Calculated properties

crystal, symmetry, system, method, remark, result
"AlN(10-10), with one NH2 on each top Al and one H on each top N", -, "reaction N-H* + AlHMe2 → N-AlMe2* + H2 (first ligand exchange), 0.93 nm² cell", ωB97M-V//r2SCAN+rVV10, not checked against measurements, "precursor-state adsorption energy before reaction (negative = bound) -1.71 eV; reaction energy from separated reactants to separated products -2.02 eV; best-site reaction energy including product desorption, from separated reactants to separated products (best of the sites found) -2.36 eV; energy change from separated reactants to products still adsorbed on the surface -0.95 eV"
rutile SnO2, P42/mnm, "Ni on Sn's site, charge -2, spin 1, about D2h symmetry, nucleus: O with 3 Sn at 2.04 to 2.09 Å, 4.69 Å from the atom with the most spin, mean of 2 alike", r2SCAN on HSE06 geometries, in a test radical the isotropic part was over 25% off the all-electron value, Fermi contact hyperfine coupling a_iso of ¹⁷O -5.29 MHz; ¹⁷O anisotropic hfi parameter (A∥ − a)/2 -0.42 MHz
hexagonal gallium mononitride, -, "Hᵢ-P_N, N↑ − N↓ equivalent to 1 μB at q = 0 and 0 μB at q = -1, higher-lying local minimum at q = 0", HSE06, one charge is never the lowest (negative U), trap level E_t − E_v (0/−) 1.74 eV; trap depth E_c − E_t (0/−) 1.47 eV
"thermal ALD of TiSi2 on Si/Ti-terminated C54-TiSi2(131) (axes a < b < c) from Ti(N(CH3)2)3Cp, then SiH3N(CH3)2", -, "doses: 10 Pa for 2 s then 100 Pa for 10 s, with 5 s purges", a mean-field microkinetic model on RPBE//rev-vdW-DF2 (worse than guessing on published processes), "this model missed its lab check; the precursor already loosens a ligand as it lands; the model has no sink for the precursor's carbon, so any that stays limits growth; saturation is unsure, as dense layers rebuild the surface; no growth of TiSi2; that may be false, as this functional puts deposition too far uphill", "net GPC (Si, 200 °C) 0.00 atoms/nm²; net GPC (Ti, 200 °C) 0.00 atoms/nm²; net GPC (Si, 300 °C) 0.00 atoms/nm²; net GPC (Ti, 300 °C) 0.00 atoms/nm²; net GPC (Si, 400 °C) 0.00 atoms/nm²; net GPC (Ti, 400 °C) 0.00 atoms/nm²"
diamond (carbon), -, "Ru_C, charge -1, spin 1/2, about C3v symmetry, nucleus: C with 4 C at 1.52 to 1.55 Å, 4.03 Å from the atom with the most spin, mean of 3 alike", HSE06, -, isotropic HFCC for ¹³C 17.9 MHz; anisotropic ¹³C HFC A_aniso (A∥ = A_iso + 2A_aniso) 1.18 MHz; local spin population from Voronoi analysis 0.010 electrons; site-projected net spin of s character (PAW sphere) 0.002 electrons; N_p↑ − N_p↓ in the atom's PAW sphere 0.005 electrons
clean InP(110) slab, -, "surface P atom (bonded to H and 3 In; 0.4 Å below the adsorbate-free surface's top heavy atom) beside the adsorbed product of the step H2O → OH* + H* (H2O dissociates at a bond to H), at a coverage of 0.68/nm²", r2SCAN on r2SCAN+rVV10 geometries, the product may have lower forms, "initial-state Bader charge of P (no core hole) -0.17 e; Bader charge on P in the core-hole state, including the charge of the hole -0.51 e"
A-type lanthanum(III) oxide, -, "Zr_La-F_O, charge -1, spin 1/2, on the O site with 6 La at a mean 2.73 Å, about C1 symmetry, nucleus: La with 6 O at 2.35 to 2.93 Å and 1 F at 2.77 Å, with the most spin", DD-PBE0 on HSE06 geometries, the cell is far too small for this state; the isotropic part lacks core polarization, A_iso(¹³⁹La) 30.8 MHz; anisotropic ¹³⁹La hyperfine coupling constant b (A∥ = a + 2b) 8.48 MHz
the reaction SiH2I2* → SiHI2* + H* on Si-terminated PtSi(011) (axes b < a < c) precovered with 6.3 Cl per nm², -, 1.58 nm² cell, harmonic transition-state theory on r2SCAN+rVV10//rev-vdW-DF2, the same calculation in rev-vdW-DF2 missed its lab check on clean surfaces' barriers; the surface itself rearranges, "log10 k_fwd (s⁻¹) at 200 °C -1.2; log10 k_fwd (s⁻¹) at 300 °C 1.1; log10 k_fwd (s⁻¹) at 400 °C 2.7; log10 of the reverse rate constant in s⁻¹ at 300 °C, per site at unit coverages 3.6; log10 of the reactive sticking coefficient at 300 °C, neglecting site blocking by the layer -13.3"
Ge dangling bond (backed by two Si and one Ge) with N in place of the Ge near the interface of SiO2 on relaxed Si0.75Ge0.25(001), -, "in the Si₀.₇₅Ge₀.₂₅, 0.9 Å away from interface 1", HISS, one site in one model; one charge is only metastable; the same calculation in HSE06 missed its lab check, "E(0/-1) − E_V, with E_V of Si₀.₇₅Ge₀.₂₅ 1.62 eV; E(0/-2) − E_V, with E_V of Si₀.₇₅Ge₀.₂₅ 1.57 eV; E(-1/-2) − E_V, with E_V of Si₀.₇₅Ge₀.₂₅ 1.53 eV"
gaseous CH2Br, -, name: bromomethyl radical, G0W0@ωB97X-D3(BJ)//ωB97X-D3(BJ), not checked against measurements, "ionisation energy of occupied level 1, counted from the highest, degenerate levels grouped 8.8 eV; ionisation energy of occupied level 2, counted from the highest, degenerate levels grouped 11.0 eV; ionisation energy of occupied level 3, counted from the highest, degenerate levels grouped 11.5 eV; ionisation energy of occupied level 4, counted from the highest, degenerate levels grouped 12.6 eV; ionisation energy of occupied level 5, counted from the highest, degenerate levels grouped 14.2 eV; ionisation energy of occupied level 6, counted from the highest, degenerate levels grouped 14.5 eV"
amorphous InGaZnO_x (In/Ga/Zn molar ratio 2/1/3), -, "Zn atom (bonded to 4 O; 2.39 Å from the defect) at interstitial H (charge +1; as a hydroxyl; nearest metals Zn at 2.4 Å, Zn at 2.4 Å, In at 2.5 Å, In at 2.6 Å and In at 2.7 Å)", r2SCAN, such values missed their lab check; a learned potential made the glass, C_Q (e²qQ/h) of ⁶⁷Zn 17.5 MHz; η_Q 0.47
W (wolfram), No. 229, "ordered alloy with Ti substituting for 1 of 16 W atoms, neutral W₁₅Ti supercell, space group Pm-3m, uniaxial tension along [100], transverse stresses relaxed", PBEsol, not checked against measurements; earlier instabilities weren't tested, tensile σ_ideal (first true-stress peak) 31.1 GPa; critical engineering strain ε_c at peak tensile stress 15 %; relative change in ideal tensile strength (ITS) compared with the undoped material 4.3 %
otherwise H-terminated Si(001)-2×1, -, "band of the bend of SiH bonded to Cl and two Si (the higher in wavenumber of 2 such; one mode per cell) at the reacting site before the step Cl* + H* → HCl(g) (with one atom from each of two neighbouring top atoms that aren't dimerised (SiH-Cl and SiH-H); each site atom also has an outer H), 2.4 nm² surface cell", PBEsol, not checked against measurements, absolute IR intensity A per cell (E-field perpendicular to the surface) 14 km/mol
amorphous SiO2 with 4.1 OH per nm², -, "I atom (in I2Si; bonded to Si; one of 2 alike) of the adsorbed product of the step O-H* + O-SiI3* → (O)2SiI2* + HI (earlier: SiI4 binds at O-H and loses I as HI), coverage 0.69 per nm²", PBEsol ΔSCF on r2SCAN+rVV10 geometries, "its lab check passed, but had no case like this; one small patch, and a learned potential made the glass; the surface is metastable, as it has a lower form; the product may have lower forms", "I 3d5/2 BE (vs. E_vac of the adsorbate-free surface, one-point calibration to experiment) 626.21 eV"
α-aluminium oxide, No. 167, "C_Al-C_Al, charge -2, Ci symmetry, local vibrational mode: the highest of 5, shared by the defect's C and C", r2SCAN, "its lab check passed, but had no case like this", wave number within the harmonic approximation 1930 cm⁻¹; harmonic vibrational frequency with carbon-13 substituted for both of the defect's carbon-12 atoms 1858 cm⁻¹
"CoCp2 adsorbed on aminated monoclinic HfO2(001), with 3.8 bridging NH2 and 3.8 bridging OH per nm²", -, "intact molecule, surface coverage 0.95 nm^-2", r2SCAN+rVV10, "the surface is metastable, as it has a lower form", shortest H(adsorbate)-Hf(surface) bond length 2.74 Å; largest change in Co–C bond distance upon adsorption 0.037 Å; largest-magnitude change in C-C bond length on adsorption (signed) 0.015 Å
bare Ir(111) surface, -, "band of the up-and-down vibration of H bonded to three Ir (one mode per cell) at the reacting site before the step OMe* + H* → MeOH (earlier: MeOH dissociates at a bond to H), 1.0 nm² surface cell", r2SCAN+rVV10, not checked against measurements, absolute IR intensity A per cell (E-field perpendicular to the surface) 0.1 km/mol
gas-phase reaction MoCp2 + Si(OH)(OSiH3)3 → MoH(OSi(OSiH3)3)Cp2, -, second reactant: a molecular model of a lone silanol; surface modeled: silica, ωB97M-V//ωB97X-D3(BJ), not checked against measurements, "Δ_rH(298 K) -123.3 kJ mol⁻¹; ΔG_rxn (100 °C, 1 bar) -33.2 kJ mol⁻¹; ΔG_rxn (200 °C, 1 bar) -9.7 kJ mol⁻¹; ΔG_rxn (300 °C, 1 bar) 13.7 kJ mol⁻¹; ΔG_rxn (400 °C, 1 bar) 36.9 kJ mol⁻¹"
H2 adsorbed on Ni-terminated δ-Ni2Si(100) (axes b < a < c) precovered with 13.4 Si per nm², -, 1.05 nm² cell, rev-vdW-DF2, -, H–H bond length in the adsorbate 0.75 Å
"ZrO₂:N,Cl in the polar Pca21 orthorhombic phase, 3.12% N and 3.12% Cl anion-site substitution", -, "Zr₃₂O₆₀N₂Cl₂ supercell, zero stress", r2SCAN+rVV10, -, density 5.974 g/cm^3; effective polar phonon frequency 299 cm⁻¹
RuOF₄* → RuF₄* + O* on Ru(0001) precovered with 9.8 O/nm², -, supercell area of 1.02 nm², harmonic transition-state theory on r2SCAN+rVV10//rev-vdW-DF2, "the same calculation in rev-vdW-DF2 missed its lab check on clean surfaces' barriers; the layer rearranges into a higher form than its reference, and a lower one may exist; may be too fast, as any rise to the separated fragments isn't counted", log10 k_fwd (s⁻¹) at 200 °C 9.1; log10 k_fwd (s⁻¹) at 300 °C 9.7; log10 k_fwd (s⁻¹) at 400 °C 10.2
amorphous GaZnO_x (Ga/Zn = 1/2), -, "Ga atom (bonded to 4 O; 3.59 Å from the defect) at an O vacancy holding two H (charge 0; as two H on metals; the missing O was bonded to 4 Zn; nearest metals Zn at 1.6 Å, Zn at 1.8 Å, Zn at 2.3 Å, Zn at 2.6 Å and Zn at 3.4 Å)", LAK on r2SCAN geometries, "such values missed their lab check; a learned potential made the glass; the sign means little, as η is near 1", C_Q(⁷¹Ga) 8.0 MHz
an In vacancy near the interface of Al2O3 on In-terminated InP(001), -, "3.5 Å into the InP from interface 1, the upper cation-terminated (001) face of InP against Al2O3, at a site bonded to 4 P", r2SCAN, one site in one model; the defect moves or rebonds away from this site; includes a wider rearrangement of the stack; the same calculation in HSE06 missed its lab check, "Hubbard U of the defect level, U_eff, with q = 0 as the middle charge state 0.11 eV; Hubbard U of the defect level, U_eff, with q = -1 as the middle charge state 0.26 eV"
the intermediate in the aqueous oxidation of the Si-C bond of Si(OH)F2-CH3 (a cluster model of a low-k organosilicate) by H2O2, -, "3 further explicit waters, etchant at 1 mol/L, multistep oxidation; at this point: adduct", B3LYP-D4/C-PCM, -, Si-C bond distance (bond to the leaving group) 1.866 Å
zinc-blende gallium monophosphide, -, "Ga_P, most favourable atomic arrangement for each defect charge", DD-r2SCAN, not checked against measurements, "minimum principal component of the elastic dipole tensor, charge state -1, Fermi level at the valence band maximum (positive for expansion) 0.0 eV; middle eigenvalue of the elastic dipole tensor, charge state -1, E_F at the valence band maximum (positive for lattice expansion) 6.6 eV; largest principal value of the elastic dipole tensor in charge state -1 with the Fermi level at the VBM (positive for lattice expansion) 6.6 eV"
regular Si atom (as a self-trapping site) near the interface of SiO2 on the polar faces of 4H-SiC, -, "1.4 Å inside the a-SiO₂ layer, measured from interface 1 with the Si-face (0001) of 4H-SiC, site bonded to 4 O atoms", HISS, one site in one model; shallow levels aren't counted, energetically favored charge state across the whole 4H-SiC bandgap 0.00 e
amorphous InGaZnO_x (In/Ga/Zn molar ratio 5/1/6), -, "Zn atom (bonded to 4 O at 1.94 to 2.05 Å) (the higher in coupling of 2 such), defect-free quenched configuration #6", r2SCAN with semicore states, such values missed their lab check; a learned potential made the glass, C_Q (e²qQ/h) of ⁶⁷Zn 22.4 MHz
amorphous InGaZnO_x (In/Ga/Zn molar ratio 10/1/1), -, "O atom (bonded to 3 In at 2.04 to 2.12 Å), defect-free quenched configuration #6", r2SCAN with semicore states, such values missed their lab check; a learned potential made the glass, ¹⁷O C_Q 5.46 MHz
ordered Mg₀.₇₅Cd₀.₂₅Te, No. 215, "B_Te, chemically ordered alloy", r2SCAN+rVV10 with HSE06 band edges, "spin-orbit coupling matters here, and is left out; the host's gap may be too narrow", trap level E_t − E_v (3+/2+) 0.51 eV; trap depth E_c − E_t (3+/2+) 2.24 eV; trap level E_t − E_v (2+/0) 0.67 eV; trap depth E_c − E_t (2+/0) 2.08 eV; trap level E_t − E_v (0/−) 1.34 eV; trap depth E_c − E_t (0/−) 1.42 eV
amorphous GaZnO_x (Ga/Zn = 1/5), -, "O atom (neighbours Zn at 1.96 Å (which has 4 O), Zn at 1.97 Å (4 O), Zn at 2.02 Å (4 O), Zn at 2.07 Å (4 O)), defect-free quenched configuration #4", HSE06 ΔSCF on r2SCAN geometries, not checked against measurements; a learned potential made the glass, ΔE_B(O 1s) with respect to the pristine-film O average -0.07 eV
bare (110) surface of rutile GeO₂, -, "etch step ClF3(g) → ClF2 (on 1 O) + F (on 1 Ge) (ClF3 breaking its Cl-F bond), cell area 1.07 nm²", r2SCAN+rVV10, not checked against measurements; sensitive to the slab's thickness, adsorption energy of the pre-reaction complex (negative if exothermic) -0.98 eV; E_rxn (product minus isolated reactants) -2.09 eV
a shorted capacitor of wurtzite AlN (0001) between TiC(110) electrodes, -, "8 cation planes thick, rock-salt TiC strained to fit the film, single domain", r2SCAN+rVV10, not checked against measurements; an electrode reconstructed; an interface reacted, out-of-plane electric field in the film (negative when opposite to the polarization) -2.4 MV/cm